Simulation summary

| Compound | Space group | System | Functional | Lowest optical phonon at the zone centre (negative if imaginary) [cm⁻¹] |
|---|---|---|---|---|
| BaMgRh2N2 | P4/mmm | - | HSE06 | -118.7 |
| As4 Ga2 Si1 Zn1 | I-42m | (100) biaxial strain, ε_∥ = +2%, ε_⊥ = 0 | GGA-PBEsol | 76.17 |